HSE06 on r2SCAN+rVV10 geometries predicts that a free-standing (010) film of 2 cation layers cut from monoclinic (P21/c) ZrO2 (bare) (remark: not checked against measurements; it may have no barrier to the lower form; only metastable) has an E_surf (mean of both faces) of 1.98 J m⁻², a relative energy with the bulk monoclinic (P21/c) phase set to zero of 1651.9 meV per cation and a size of the vacuum-level shift from one face to the other of 0.01 eV.
PBEsol ΔSCF on r2SCAN+rVV10 geometries predicts that an S atom (bonded to 2 O, and to Cu of the surface) of intact adsorbed SO2 on bare Cu(111) (coverage 1.14 per nm²) (remark: not checked against measurements) has a sulfur 2p3/2 core-electron binding energy shift (ΔCEBE) from S bonded to 2 O in gaseous SO2, after addition of the work function of the surface without adsorbate of -5.56 eV.
ωB97X-D3(BJ) predicts that gaseous In(iPr)3 (name: triisopropylindium) has a ZPE of 7.598 eV.
r2SCAN meta-GGA predicts that an O atom (neighbours Ga at 1.85 Å (which has 4 O), Ga at 1.87 Å (4 O), Ga at 2.03 Å (4 O); 2.97 Å from the defect) at an O vacancy (charge +2; the missing O was bonded to 3 Ga and 1 Zn; nearest metals Ga at 1.9 Å, Zn at 2.4 Å, Ga at 2.4 Å, Ga at 2.5 Å and Ga at 3.2 Å) in Ga-Zn-O in the amorphous phase (Ga:Zn at. ratio 5:1) (remark: not checked against measurements; a learned potential made the glass; without the cell's charged background, about 0.2 eV higher per unit of positive charge; with the core hole its sign may differ) has a ΔEB(O 1s, initial state) with respect to the pristine-film O average of 0.71 eV and an initial-state ΔBE(O 1s) vs. the same atom without the defect of 1.63 eV.